DFT results

Q: What does vdW-DF-cx give for a neutral titanium antisite on the aluminum site in Ti5AlSb2 (space group #15) (32-atom simulation cell)?
A: The DOS within ~0.4 eV of EF is 1.065 states/eV per atom.

Q: What does HSE06 give for Ag substituting for Pd in Na2PdH4 (space group I4/mmm) (1 in 4)?
A: The computed widest gap in the density of states around EF is 2.327 eV and the computed E_LUMO − E_HOMO is 0.000 eV.

Q: What does BEEF-vdW give for a neutral Mo-on-Ta antisite (next to 2 Mo, 2 Ta and 4 W) in Ta3W3Mo2 (space group Amm2) (32-atom cell, from the pure elements) (remark: doubtful: it includes the strain energy of another functional's geometry)?
A: The formation energy E_f is -0.10 eV.

Q: What does optB88-vdW give for a Hf2PtGa2(001) slab (space group #12) (8.6 Å thick)?
A: The DOS within ~0.2 eV of EF is 0.684 states/eV per atom.

Q: What does PET-OMat-S (machine-learned potential) give for MnPd4Pt (space group #12) (remark: not the ground state)?
A: The formation energy from the elements is -0.19 eV atom⁻¹.

Q: What does PBEsol give for Ni4AgAuSn8 (space group #12)?
A: The DOS within ~0.4 eV of EF is 0.379 states/eV per atom and the excess enthalpy over a mechanical mixture of R-3m Ni2AuSn4 and R-3m Ni2AgSn4 is 0.796 meV/atom.

Task: estimate the RS-DDH result for a neutral cadmium self-interstitial in Cd3Se2Te (space group #119) (30-atom simulation cell) (remark: doubtful: the k-mesh, or the interpolation on it, may be too coarse).
Answer: computed widest gap in the density of states around EF 0.655 eV and computed E_LUMO − E_HOMO 0.649 eV

Q: What does r²SCAN give for the (100) surface of BaNi3P2 (space group C2/m) (19.8 Å film)?
A: The surface energy is 1.19 J m⁻².

Q: What does r²SCAN give for a neutral gold antisite on the potassium site in Cs3KAu2P2 (space group #6) (32-atom simulation cell)?
A: The avg. 1NN radial relaxation around the defect (+ outward, − inward) is -0.022 Å and the largest displacement magnitude among host-lattice atoms is 1.012 Å.

Task: estimate the LDA result for Ga substituting for Au (4-fold site) in Ba2PdAu3Zn4 (space group P-4m2) (1 in 12).
Answer: DOS within ~0.4 eV of EF 0.464 states/eV per atom

Task: estimate the HSE06 result for Sc2GaSn3 (space group #141).
Answer: DOS within ~0.4 eV of EF 0.384 states/eV per atom

Q: What does r²SCAN give for a Ti7Sn4(10-11) slab (space group #166) (4.8 Å thick)?
A: The mean nearest-neighbour distance is 2.632 Å, the slab thickness d between the centres of the outermost atoms is 2.826 Å and the minimum interatomic distance is 2.322 Å.

Task: estimate the vdW-DF3-opt1 result for an Au2Cu(010) slab (space group #62) (8.0 Å thick) (remark: doubtful).
Answer: DOS within ~0.2 eV of EF 0.353 states/eV per atom

Task: estimate the PET-OMat-S (machine-learned potential) result for a Mg8SiSn3(111) slab (space group #221) (11.5 Å thick).
Answer: surface energy 0.45 J m⁻²

When undoped Pb3O4 (red lead, P42/mbc) is measured, the band gap is 2.25 eV.
Task: estimate the HSE06 result for Zr substituting for Pb (6-fold site) in Pb3O4 (space group P42/mbc) (1 in 12).
Answer: computed widest gap in the density of states around EF 2.296 eV and computed E_LUMO − E_HOMO 2.296 eV

Task: estimate the PBEsol result for a neutral Si vacancy in Sc3Cu4Si2 (space group P-62m) (27-atom cell).
Answer: DOS within ~0.4 eV of EF 0.564 states/eV per atom

Q: What does PBEsol give for vanadium incorporated on the chromium sublattice (6-fold site) in Cr3AgO8 (space group #2) (sublattice concentration 1/9) (remark: doubtful: it relaxed to a cell whose proportions differ from the given one's by over 8%)?
A: The substitutional energy is -1.06 eV.

Task: estimate the PBEsol result for germanium incorporated on the copper sublattice in chalcopyrite copper aluminum ditelluride (sublattice concentration 1/8).
Answer: substitutional energy 2.35 eV

Task: estimate the BEEF-vdW result for La2Co3NiSi4 (space group P-4m2).
Answer: DOS within ~0.4 eV of EF 0.765 states/eV per atom, electron spin polarization in an energy window around EF 7.38 % and largest local spin magnetic moment μ_spin 0.800 Bohr magnetons

Task: estimate the EAM (force field) result for a MgZr2(10-11) slab (space group #12) (13.7 Å thick).
Answer: surface energy 1.26 J m⁻²

Task: estimate the PBEsol result for Co2Zr3Si4 (space group #12).
Answer: DOS within ~0.4 eV of EF 0.606 states/eV per atom, VRH shear modulus G 99.93 GPa, modulus of elasticity (Hill average) 250.9 GPa and isotropic Poisson ratio (VRH) 0.256

Q: What does r²SCAN give for platinum incorporated on the palladium sublattice in PdAu3Ag5Sn3 (space group #156) (sublattice concentration 1/4)?
A: The unit cell dimension a is 3.126 Å, the length of lattice vector c is 27.36 Å, the average distance from the dopant site to its 12 nearest neighbors is 2.940 Å and the relative change in mean atomic volume is 0.083 %.

Q: What does PBEsol give for germanium incorporated on the silicon sublattice in Hf3Si2 (space group #127) (sublattice concentration 1/12)?
A: The DOS within ~0.4 eV of EF is 0.651 states/eV per atom.

Task: estimate the PBEsol result for TaFeB4 (space group #191) (remark: without LO-TO splitting).
Answer: highest Γ-point phonon frequency 817 cm⁻¹

Q: What does r2SCAN+D3(BJ) give for an ultrathin sheet of Hf2VSnSe8 (space group #10) (1-layer slab) (remark: not the ground state; doubtful: the cells may differ in a second way, such as a distortion that only some of them made, so their differences needn't come from the stated change)?
A: The computed band-gap energy is 0.00 eV.

Q: What does r²SCAN give for Al substituting for Ga in LaZn5Ga2 (space group Immm) (1 in 8)?
A: The unit cell dimension a is 4.103 Å, the b lattice parameter is 7.098 Å, the length of lattice vector c is 9.811 Å, the average distance from the dopant site to its 7 nearest neighbors is 2.599 Å and the relative change in mean atomic volume is 0.204 %.

Q: What does r²SCAN give for YPtP (space group #187)?
A: The DOS within ~0.4 eV of EF is 0.351 states/eV per atom.

Q: What does optB88-vdW give for a neutral yttrium self-interstitial in Y2RuPt3Ga4 (space group #115) (30-atom simulation cell)?
A: The DOS within ~0.4 eV of EF is 0.452 states/eV per atom.

Q: What does PET-OMat-S (machine-learned potential) give for Nb6Mn5Ru (space group #71)?
A: The compression modulus is 207 GPa.

Task: estimate the OFR2 result for Mg4Rh7As6 (space group #229).
Answer: DOS within ~0.4 eV of EF 0.353 states/eV per atom

Task: estimate the r²SCAN result for a neutral thallium antisite on the tellurium site (next to 3 Ti) in TlCuTiTe3 (space group #2) (36-atom cell, chemical potentials of the pure elements).
Answer: formation energy E_f 1.90 eV

Task: estimate the HSE06 result for Pb8S2Te5Se (space group #10).
Answer: computed band-gap energy 0.90 eV